Calculated properties

1. WCo (space group R-3m, No. 166), (11-20) surface, 4.0 Å film: hybrid DFT (HSE06) work function 4.01 eV
2. Sc4AgAuHgAl (space group C2/m, No. 12): OFR2 theoretical band gap 0.00 eV
3. HfSn3S2Se6 (space group P2/m, No. 10), Te on the S site, 1 in 4: r2SCAN+D3(BJ) lattice constant a 6.609 Å, lattice constant b 3.789 Å, lattice constant c 12.49 Å, mean distance from the doped site to its 3 nearest neighbours 2.875 Å, change in volume per atom 2.772 %
4. Ti2Si (space group I4/mcm, No. 140), (100) surface, 15.2 Å film: optB88-vdW theoretical band gap 0.00 eV
5. TaWS4 (space group Pmmn, No. 59), sheet, 1 layer: r2SCAN+D3(BJ) work function 6.00 eV
6. MgLaIr2Ge2 (space group P-3m1, No. 164), (10-10) surface, 15.0 Å film: hybrid DFT (HSE06) density of states within about 0.2 eV of the Fermi level 0.404 states/eV per atom
7. Pb4SSe2Te (space group R3m), (11-20) surface, 4.3 Å film: HSE03 theoretical smallest direct gap 2.011 eV
8. Sr4CaTe5 (space group I4/mmm), (110) surface, 13.1 Å film: hybrid DFT (HSE06) theoretical band gap 2.60 eV
9. SrSnH6 (space group R-3, No. 148): HSE06+BSE median energy of the optical transitions 5.389 eV
10. Ca2PdAu, (110) film, about 10 Å thick: optB88-vdW density of states within about 0.2 eV of the Fermi level 0.436 states/eV per atom
11. AgInSe2 (space group R-3m): DFT (r2SCAN) density of states within about 0.4 eV of the Fermi level 0.304 states/eV per atom
12. IrNiCu2 (space group P4mm, No. 99), (110) surface, 9.2 Å film: DFT-LDA work function 5.35 eV
13. Au2Ag7InSn2 (space group Amm2, No. 38): vdW-DF3-opt1 density of states within about 0.4 eV of the Fermi level 0.305 states/eV per atom
14. half-Heusler ThRhSb, (110) surface, 11.7 Å film: HSEsol ionization energy 3.78 eV
15. PtGeTe (space group Pca21), (010) surface, 12.6 Å film: HSE03 (remark: doubtful: the gap is so narrow that the bands may be crossed or inverted) theoretical smallest direct gap 0.625 eV
16. chalcopyrite copper gallium ditelluride, Ru on the Ga site, 1 in 10: DFT (r2SCAN) theoretical gap between filled and empty levels 0.000 eV
17. ZrCuSn (space group P-6m2, No. 187), (11-20) surface, 8.8 Å film: DFT (r2SCAN) mean distance to the nearest neighbour 2.684 Å, distance between the film's outermost nuclei 7.111 Å, shortest distance between two atoms 2.537 Å
18. NiFe (space group I41/amd), (101) surface, 12.5 Å film: hybrid DFT (HSE06) (remark: doubtful: it includes the strain energy of another functional's geometry) surface energy 2.15 J/m²
19. ZrNiSi (space group Imm2, No. 44), (100) surface, 3.9 Å film: MS1 work function 4.21 eV
20. YInSnBr6 (space group P312, No. 149), (11-20) surface, 14.8 Å film: DFT-LDA electron affinity 3.38 eV
21. Ga4NPAs2 (space group I-42m), (100) surface, 8.0 Å film: HISS (remark: doubtful: the run may have ended in a false, metastable or unconverged electronic or spin state) work function 4.84 eV
22. MgYPd4Sn2 (space group R-3m, No. 166): r2SCAN+SOC (remark: doubtful: it includes the strain energy of another functional's geometry) formation energy -0.76 eV per atom
23. Ca2AgIn5 (space group I4/mmm, No. 139), neutral interstitial H, 32-atom cell, from the pure elements: r2SCAN+D3(BJ)-ATM (remark: doubtful: a reported test of magnetic order or of stability may not show what is said of it) formation energy 0.12 eV
24. ZrGaSe (space group P4/nmm): GAM density of states within about 0.4 eV of the Fermi level 0.499 states/eV per atom